Calculated properties

Crystal	Symmetry	Functional	Remark	ΔE relative to P63/mmc [meV/atom]
sodium disulfide	Pm-3m, cubic	DFT (PBE)	doubtful: it includes the strain energy of another functional's geometry	383.1